Calculations on a Nb$_3$Ga$_2$ contact on N-terminated diamond(100) with r²SCAN with HSE06 band edges (remark: this method failed its lab check) yield a barrier height Φ$_{Bn}$ of 3.85 eV and a barrier height Φ$_{Bp}$ of 1.45 eV.
Calculations on Pd$_3$B(001) [Pnma] on La$_2$Si$_2$O$_7$(011) [P2$_1$/c] with r²SCAN+rVV10 with HSE06 band edges (remark: this method failed a lab check: a barrier's change between two metals on one substrate) yield a barrier height Φ$_{Bn}$ of 4.12 eV and a barrier height Φ$_{Bp}$ of 2.83 eV.
Calculations on amorphous Si3N4 on monolayer MoS2 with r²SCAN with hybrid band edges (remark: a learned potential made the glass; this method failed its lab check) yield a CBO (Si$_3$N$_4$ relative to MoS$_2$) of 1.684 eV and a VBO (hole barrier) of 0.883 eV.
Calculations on Fe$_3$Si(100) [Fm$\bar{3}$m] on PdP$_2$O$_6$(210) [Pmna] with r²SCAN+rVV10 with HSE06 band edges (remark: this method failed a lab check: a barrier's change between two metals on one substrate) yield a barrier height Φ$_{Bn}$ of 2.77 eV and a barrier height Φ$_{Bp}$ of 1.19 eV.
Calculations on a Pd$_2$B contact on Si(100) with r²SCAN with HSE06 band edges (remark: this method failed its lab check) yield a barrier height Φ$_{Bn}$ of 0.59 eV and a barrier height Φ$_{Bp}$ of 0.53 eV.
With r²SCAN with HSE06 band edges, we obtain for MoSi2 on Si(111), with segregated Pt (remark: this method failed its lab check) a barrier height Φ$_{Bn}$ of 0.80 eV and a barrier height Φ$_{Bp}$ of 0.32 eV.
Calculations on WN(10$\bar{1}$0) [P$\bar{6}$m2] on PbF$_4$(001) [I4/mmm] with r²SCAN+rVV10 with HSE06 band edges (remark: this method failed a lab check: a barrier's change between two metals on one substrate) yield a barrier height Φ$_{Bn}$ of -0.04 eV and a barrier height Φ$_{Bp}$ of 3.80 eV.
With r²SCAN+rVV10 with HSE06 band edges, we obtain for the Zn(0001)/LaScO$_3$(100) interface a barrier height Φ$_{Bn}$ of 2.32 eV.